Simulation summary

acetylacetonate release AlH2(acac)* → AlH2* + acac* on iridium (111), acac: acetylacetonate / RPBE//rev-vdW-DF2 (remark: the barrier may be far too high, as the path may not begin at the reactant's lowest pose) / ETS relative to the gas-phase reactant 0.69 eV
surface reaction CH3CH2I_ads → CH3CHI_ads + H_ads on Ru(0001) with 9.8 × 10¹⁴ cm⁻² of preadsorbed O, surface cell area 1.02 nm² / rev-vdW-DF2 (remark: this method missed its lab check on clean surfaces' barriers; the layer rearranges into a higher form than its reference, and a lower one may exist; any barrier to entering the layer is left out) / ETS relative to the gas-phase reactant 0.11 eV